ZrGe (space group Cmcm) was studied in r2SCAN (remark: doubtful), where its average vF equals 4.215 10⁵ m/s.
BaSrPt (space group I4mm) (on the lattice of BaSrCu) was studied in r2SCAN (remark: doubtful), where its average vF equals 2.942 10⁵ m/s.